Calculated properties

Se<sub>4</sub>SnSr<sub>3</sub> (No. 123) by r2SCAN+rVV10 -> formation energy -1.9 eV/atom
C7H7NO6Zn (C2/c) by r2SCAN+rVV10 -> formation energy -0.7 eV/atom
CuSn<sub>2</sub> (No. 225) by r²SCAN -> formation energy 0.1 eV/atom
BaCa<sub>2</sub>In<sub>4</sub>Sr (No. 166) by r²SCAN -> formation energy -0.5 eV/atom
In4Ga5Sn2 (P2/m) by r²SCAN -> formation energy 0.1 eV/atom
CrGe<sub>3</sub>Ni<sub>12</sub> (No. 123) by r²SCAN -> formation energy -0.2 eV/atom
AuF<sub>6</sub>O<sub>3</sub>Ru<sub>2</sub> (No. 8) by r²SCAN -> formation energy -1.4 eV/atom
Co<sub>2</sub>PdTa<sub>2</sub> (No. 127) by r²SCAN -> formation energy -0.2 eV/atom